Computed values

Q: What does PET-OMat-S (machine-learned potential) give for RuWNiCuAl4 (space group #42)?
A: The bulk modulus B is 155 GPa.

Q: What does PET-MAD-S 1.6 (machine-learned potential) give for Ag3CdHg2P3S12 (space group #5)?
A: The bulk modulus B is 32 GPa.

Task: estimate the PBEsol result for the lead silicide Pb2Si (space group #225).
Answer: bulk modulus B 47 GPa

Q: What does MACE-MPA-0 (machine-learned potential) give for intermetallic Y3Cu2 (space group #65)?
A: The bulk modulus B is 48 GPa.

Q: What does PBEsol give for CdZnSiGeAs4 (space group #82)?
A: The bulk modulus B is 67 GPa.

Task: estimate the r2SCAN result for CoNi3Ag2Al6 (space group I4mm).
Answer: bulk modulus B 144 GPa

Task: estimate the r²SCAN+D3(BJ) result for CdVO3 (space group P-1) (remark: doubtful).
Answer: bulk modulus B 55 GPa

Task: estimate the MACE-MPA-0 (machine-learned potential) result for the magnesium zinc hafnium oxide MgZnHf4O10 (space group #38).
Answer: bulk modulus B 134 GPa

Q: What does SG4 give for the titanium selenide Ti3Se (space group #223)?
A: The bulk modulus B is 126 GPa.

Q: What does PBEsol give for Y6BSe3S2 (space group #12)?
A: The bulk modulus B is 88 GPa.

Task: estimate the r2SCAN result for the tantalum platinum silicide TaPtSi (space group #11).
Answer: bulk modulus B 208 GPa

Q: What does SevenNet-0 (machine-learned potential) give for Y2Sc4Ge3O2 (space group I4/mmm)?
A: The bulk modulus B is 82 GPa.

Q: What does SevenNet-l3i5 (machine-learned potential) give for Zn4SSeTe2 (space group Amm2)?
A: The bulk modulus B is 53 GPa.

Q: What does PBEsol give for Ba4Mg4Bi2SbAsH4 (space group Pm)?
A: The bulk modulus B is 34 GPa.

Q: What does PET-OMat-S (machine-learned potential) give for Cr2InCl6 (space group P-31m)?
A: The bulk modulus B is 20 GPa.

Q: What does PET-OMAD-S (machine-learned potential) give for the lanthanum silver gold silicide La2AgAuSi2 (space group #12)?
A: The bulk modulus B is 84 GPa.